Simulation summary

Crystal & Space group & Case & Method & Remark & Result \\
\hline
orthorhombic NiPt$_3$ & Pmmm & - & DFT-PBEsol & without LO-TO splitting & highest optical phonon frequency at Γ 213 cm^-1 \\
monoclinic NaLa$_2$AgTe$_4$ & P2/m & - & DFT-r2SCAN & doubtful & CBM effective mass 0.55 m_e \\
CdNiC2O6 & R-3 & -1% biaxial strain in the (0001) plane & sX-LDA & - & calculated bandgap 5.37 eV \\
monoclinic Pb$_3$S$_2$Se & C2/c & - & DFT-PBEsol & - & frequency of the lowest Γ-point optical mode (negative values denote imaginary frequencies) 38.43 cm^-1 \\
hexagonal BaGeSb & P$\bar{6}$m2 & - & HSE03 & - & cell volume per atom 33.3 Å^3/atom \\
orthorhombic NaK$_2$TlBr$_4$ & Cmmm & - & DFT-PBEsol & - & static relative permittivity 10.8 \\
rhombohedral CaHgBr$_2$ & R$\bar{3}$m & - & DFT (LDA) & - & Θ$_D$ (elastic) 128.9 K \\
Cs2MoF5 & P4/mmm & +1.5% biaxial strain in the (001) plane, other dimensions held & DFT-HSE06 & not the ground state & calculated bandgap 3.34 eV \\
SnHg2TeSSe & P21 & at 3 GPa & DFT-HSE06 & - & calculated bandgap 0.00 eV \\
AlAu2Cu9 & P-3m1 & - & r2SCAN+SOC & - & density of states within about 0.4 eV of the Fermi energy 0.306 states/eV per atom \\
monoclinic CaNb$_2$O$_6$ & C2/m & on the lattice of SrNb2O6 & DFT-HSE06 & - & calculated lowest direct bandgap 5.248 eV \\
cubic AgCuSb & F$\bar{4}$3m & - & BEEF-vdW & - & density of states within about 0.2 eV of the Fermi energy 0.366 states/eV per atom; ⟨v$_F$⟩ 9.298 10⁵ m/s \\